Computed values

* Si-substituted perovskite SrZrO3 (1 Si on Zr sites per 8 formula units), equilibrium R-3 lattice, pseudocubic axes a, b, c from shortest to longest: PBEsol on r2SCAN+rVV10 geometries (remark: not checked against measurements) mean Born effective charge of Si along a 4.76 e, mean Born effective charge of Si along b 4.76 e, mean Born effective charge of Si along c 4.76 e, mean Born effective charge of O along a -2.75 e, mean Born effective charge of O along b -2.75 e, mean Born effective charge of O along c -2.75 e